Simulation summary

Compound  Theory  Remark  Result
ring opening of adsorbed cyclo[CCHCHCHCH] to CHCHCHCHC* on Mo(321)  harmonic transition-state theory on rev-vdW-DF2  this method missed its lab check on barriers; the barrier may be far too high, as the path may not begin at the reactant's lowest pose  log10 of the forward rate constant in s⁻¹ (200 °C) 3.4; log10 of the forward rate constant in s⁻¹ (300 °C) 5.1; log10 of the forward rate constant in s⁻¹ (400 °C) 6.3; log10 of the backward rate constant in s⁻¹ (300 °C) -0.6
the reaction CCHCHCCHC* → CHCCHCHC* + C* on Ru(10-11)  harmonic transition-state theory on RPBE//rev-vdW-DF2  the barrier may be too low, as DFT didn't follow the whole path  log10 of the forward rate constant in s⁻¹ (200 °C) 0.0; log10 of the forward rate constant in s⁻¹ (300 °C) 2.4; log10 of the forward rate constant in s⁻¹ (400 °C) 4.1; log10 of the backward rate constant in s⁻¹ (300 °C, per site at unit coverages) 1.4